We ran MACE-MPA-0 (machine-learned potential) on the (112̄0) face of trigonal F₆InMoZn [P312] (8.2 Å film) and found that its specific surface energy is 0.5 J/m².